DFT results

harmonic transition-state theory on rev-vdW-DF2 gives Si2H6* + Br* → SiH3SiH2* + HBr* on Si-terminated tetragonal WSi2(112) (remark: this method missed its lab check on barriers; a lower path, on which other bonds change too, may exist) a log₁₀(k_1/s⁻¹), forward step, per site with θ = 1 for each adsorbed reactant, T = 200 °C of -0.5, a log₁₀(k_1/s⁻¹), forward step, per site with θ = 1 for each adsorbed reactant, T = 300 °C of 1.7, a log₁₀(k_1/s⁻¹), forward step, per site with θ = 1 for each adsorbed reactant, T = 400 °C of 3.2 and a log10 of the backward rate constant in site⁻¹ s⁻¹ at 300 °C and unit coverages of 6.9.

RPBE predicts that copper at the aluminum position (CuAl) in Al3Ti (titanium trialuminide) (space group I4/mmm) (Al 4d site, D0_22 structure) (remark: not checked against measurements) has a formation energy relative to the most stable Cu site in the extreme Al-rich limit, where a native defect has zero formation energy of 0.97 eV, a formation energy relative to the most stable Cu site in the extreme Ti-rich limit, where a native defect has zero formation energy of 0.00 eV and a formation energy relative to the most stable Cu site, at the midpoint of the chemical potential range of 0.00 eV.

ωB97X-D3(BJ) predicts that the product adduct in the gas-phase ligand-exchange reaction of RuCl2(CO)3 with AlH3 to give RuHCl(CO)3 and AlH2Cl (multiplicity = 1) has an entropy relative to the separated reactants at 298 K and 1 bar of -151.9 J/(mol K), a length of the additional Ru-Al bond between the two reactants of 2.65 Å, a Mayer bond order of the additional Ru–Al bond between the two reactants of 0.33, a length of the additional Ru-H bond between the two reactants of 1.69 Å, a Mayer bond order of the additional Ru–H bond between the two reactants of 0.53 and a length of the additional Cl-Al bond between the two reactants of 2.22 Å.

scalar-relativistic MP2 predicts that an isolated pair of neutral Co and Pt atoms (lowest electronic state found, head-on collision, by centre-of-mass energy) (remark: not checked against measurements; lacks spin-orbit coupling, which matters here) has a r_min at 30 eV of 1.310 Å and a r_min at 100 eV of 1.076 Å.

r²SCAN+rVV10 gives an orthorhombic (Pca2_1) Hf0.5Zr0.5O2(111) ferroelectric capacitor with Ru(0001) electrodes at zero bias (6-cation-layer ordered-alloy film, hcp Ru coherently strained to it, single domain, abrupt interfaces, cubic fluorite as the polarization reference, 1/2 F added at the top contact per cation of the outermost layer, polarized upward) (remark: the same calculation in HSE06 missed its lab check) an n-type SBH (polarization away from the interface) of 1.89 eV, an electron Schottky barrier height with polarization pointing toward the interface of 2.14 eV, a hole barrier Φ_h at the interface with negative bound polarization charge of 2.75 eV and an E_F − E_V at the interface that the polarisation points towards of 2.49 eV.

LAK on r²SCAN geometries gives an In atom (with a share of the trapped electrons; neighbours O at 2.11, 2.14 and 2.20 Å; nearest metal Ga at 2.69 Å; 3.51 Å from the defect) at interstitial H (charge -1; as a hydroxyl; nearest metals Ga at 2.5 Å, In at 2.6 Å, Ga at 2.6 Å, In at 2.8 Å and Ga at 2.9 Å) in amorphous In-Ga oxide (In:Ga = 1:2) (remark: such values missed their lab check, which had only other elements; a learned potential made the glass; metals trap two of the electrons, and in HSE06 such forms are almost never as stable as charge +1; includes a lasting rearrangement of the glass) a ¹¹⁵In quadrupole coupling C_Q (eQV_zz/h) of -343 MHz and a η_Q of 0.40.

r²SCAN+rVV10 predicts that the ligand transfer F* + B(CH3)3 → CH3* + BF(CH3)2, which hands CH3 to a top Hf atom (originally bonded to 6 F) on (100) HfF4 (1.52 nm² supercell) has a C-Hf separation at the saddle point (bond formed in the reaction) of 2.25 Å, a B-F separation at the saddle point (bond formed in the reaction) of 1.48 Å, a boron-carbon distance in the transition-state geometry, for the bond that breaks of 2.29 Å, a fluorine-hafnium distance in the transition-state geometry, for the bond that breaks of 2.12 Å and a lower bound on ν‡, the imaginary frequency at the saddle point of 169 cm⁻¹.

r²SCAN ΔSCF on r²SCAN+rVV10 geometries gives a surface O atom (bonded to H and 2 Hf, and to Zr of the adsorbate; 2.2 Å below the adsorbate-free surface's top heavy atom) beside intact adsorbed ZrCl4 on amorphous HfO2 with 6.7 OH per nm² (coverage 0.84 per nm²) (remark: its lab check passed, but had no case like this; one small patch, and a learned potential made the glass; a bond of the surface opens) an O 1s core-electron binding energy (CEBE) from the adsorbate-free substrate's vacuum level on a scale anchored to one measured line of 536.64 eV, an O 1s BE shift from the substrate signal of 2.29 eV, an initial-state contribution to the O 1s core-level shift relative to the substrate peak of 1.47 eV and a final-state term of ΔE_B(O 1s) relative to the substrate peak of 0.82 eV.

harmonic transition-state theory on RPBE//rev-vdW-DF2 gives the reaction Co(iPr-amd)* → Co(CH3CH(CH2)NC(CH3)NCH(CH3)CH3)* + H* on Co(0001) (iPr-amd: N,N'-diisopropylacetamidinate) a base-10 logarithm of the forward reaction rate constant in s⁻¹ at 200 °C of 1.7, a base-10 logarithm of the forward reaction rate constant in s⁻¹ at 300 °C of 3.7, a base-10 logarithm of the forward reaction rate constant in s⁻¹ at 400 °C of 5.1 and a log10 of the backward rate constant in site⁻¹ s⁻¹ at 300 °C and unit coverages of 4.6.

optB88-vdW//rev-vdW-DF2 gives the reaction Ti(CH3CH(CH3)O)3(NH2)* → Ti(CH3CH(CH3)OH)(CH3CH(CH3)O)2(NH)* on N/Ti-terminated TiN(100) (remark: the same calculation in rev-vdW-DF2 missed its lab check; no saddle, and the path may rise further) an energy of the highest point on the proposed path relative to the adsorbed reactant of 1.69 eV.

r²SCAN+rVV10//rev-vdW-DF2 predicts that the CH2C(CH2)CH2O/Ru(0001) adsorption system (remark: the same calculation in rev-vdW-DF2 missed its lab check) has an energy of formation from CH4(g), H2O(g) and H2(g) of 2.85 eV.

r²SCAN+rVV10 predicts that a free-standing (100) film of 7 cation layers cut from monoclinic (P21/c) ZrO2 (bare) (remark: not checked against measurements) has an ECoN in cation layer 1 (numbered from the side with the higher vacuum level) of 5.2, an ECoN in cation layer 2 (numbered from the side with the higher vacuum level) of 6.7, an ECoN in cation layer 3 (numbered from the side with the higher vacuum level) of 6.7, an ECoN in cation layer 4 (numbered from the side with the higher vacuum level) of 6.7, an ECoN in cation layer 5 (numbered from the side with the higher vacuum level) of 6.8 and an ECoN in cation layer 6 (numbered from the side with the higher vacuum level) of 6.8.

transition-state theory on optB88-vdW//r²SCAN+rVV10 gives bis(ethylcyclopentadienyl)ruthenium adsorbed on a full inhibitor layer of butanethiol (bound by BuSH → C4H9S* + ½ H2; 5.9 per nm²), less one molecule per cell, on clean Mo(110) (1.54 nm² surface unit cell, gas-phase pressure of 10 Pa) (remark: not checked against measurements; with estimated vibrations) a log10 of the equilibrium site occupancy (fraction of sites) by the intact molecule at 250 °C, neglecting reactions of -6.8.

ωB97M-V//ωB97X-D3(BJ) predicts that the gas-phase dissociation LaMe2(OH)⁻ → LaMe(OH)⁻ + CH3 (remark: not checked against measurements) has a dissociation energy at 0 K of 2.51 eV.

LAK on r²SCAN geometries predicts that an In atom (neighbours O at 2.08, 2.10, 2.14, 2.16 and 2.16 Å; nearest metal Zn at 2.93 Å; 5.45 Å from the defect) at an O vacancy (charge +1; the missing O was bonded to 2 In and 2 Zn; nearest metals In at 1.8 Å, Zn at 1.8 Å, Zn at 2.4 Å, In at 2.4 Å and Zn at 3.7 Å) in In-Ga-Zn oxide (amorphous, 2:1:3 metal atomic ratio) (remark: a learned potential made the glass; it may ionize in a larger cell; this form is never the stable one in HSE06) has a s-like net spin within the atom's PAW radius of 0.002 electrons, a p-projected spin density integrated over the atomic PAW sphere of 0.002 electrons and a local d spin magnetization in the PAW sphere of 0.001 electrons.

rev-vdW-DF2 predicts that the band of the antisymmetric Si-O stretch of O bonded to two Si (one mode per cell) at the reacting site after the step O-H* + SiMe3Cl → O-SiMe2Cl* + CH4 on a-SiO2 (4.1 OH/nm²) (1.5 nm² surface cell) (remark: not checked against measurements; one small patch, and a learned potential made the glass; the product may have lower forms) has an I_IR per cell (E ⊥ surface) of 220 km/mol.